DFT results

When rhombohedral AuNSr2 (No. 160) is calculated with DFT-r2SCAN, the harmonic average of the effective mass of holes over crystal directions is 2.956 mₑ.